First-principles data

DFT (LDA) run on Cu2ZnSiSe2Te2 (C2, #5) (remark: doubtful: it includes the strain energy of another functional's geometry) finished: formation enthalpy = -0.22 eV per atom
SOGGA11 run on Sn4SSe2Te (R3m, #160) finished: formation enthalpy = -0.39 eV per atom
r²SCAN+SOC run on Ti2GaP (Cmcm, #63) (remark: doubtful: it includes the strain energy of another functional's geometry) finished: formation enthalpy = -0.89 eV per atom
DFT-PBEsol run on BaSr3I4Br4 (Pm) finished: formation enthalpy = -2.16 eV per atom
vdW-DF-cx run on Ga4SnSb2Se (I-42m, #121) finished: formation enthalpy = -0.14 eV per atom
DFT-PBEsol run on Zr2ZnAl3 (R-3m) finished: formation enthalpy = -0.53 eV per atom
PET-OMAD-S (machine-learned potential) run on ZnInAl3 (Cm, #8) (remark: doubtful) finished: formation enthalpy = 0.10 eV per atom
LAK run on KAlSe2 (I-42d, #122) finished: formation enthalpy = -1.26 eV per atom
SG4 run on CsK2Tl3I6 (Cm, #8) finished: formation enthalpy = -1.08 eV per atom
GAM run on NaLuSb2O6 (R3, #146) (remark: doubtful: it includes the strain energy of another functional's geometry) finished: formation enthalpy = -1.74 eV per atom
PET-OMat-S (machine-learned potential) run on In3Al2As4Sb (R3m) finished: formation enthalpy = -0.25 eV per atom
DFT-PBEsol run on BaSnN2 (P4/nmm) finished: formation enthalpy = -0.33 eV per atom
RPA@r²SCAN run on SnSi4C5 (P3m1, #156) finished: formation enthalpy = -0.04 eV per atom
DFT (LDA) run on InGa5BAs7 (R3m, #160) (remark: doubtful: it includes the strain energy of another functional's geometry) finished: formation enthalpy = -0.14 eV per atom
DFT-r2SCAN run on Ni2Co3 (I4/mmm) finished: formation enthalpy = 0.06 eV per atom
MS-PBEl run on RuCo2GeSi2 (P4mm, #99) finished: formation enthalpy = -0.37 eV per atom
PET-OMAD-S (machine-learned potential) run on Mo6PtRh (Pm-3, #200) finished: formation enthalpy = -0.06 eV per atom
MS-PBEl run on ScPdPtSn (F-43m, #216) finished: formation enthalpy = -0.97 eV per atom
DFT-HSE06 run on SnHf2S2Se4 (C2, #5) (remark: doubtful: it includes the strain energy of another functional's geometry) finished: formation enthalpy = -1.15 eV per atom
DFT-HSE06 run on Sc2SeTe (P63/mmc) finished: formation enthalpy = -1.48 eV per atom
DFT-r2SCAN run on LaAg4In (F-43m, #216) finished: formation enthalpy = -0.29 eV per atom
MACE-MPA-0 (machine-learned potential) run on In2GaSb3 (P3m1) finished: formation enthalpy = -0.12 eV per atom
SevenNet-l3i5 (machine-learned potential) run on TiSiO4 (I-4, #82) finished: formation enthalpy = -2.90 eV per atom
BEEF-vdW run on CsKZrF6 (P312) finished: formation enthalpy = -3.54 eV per atom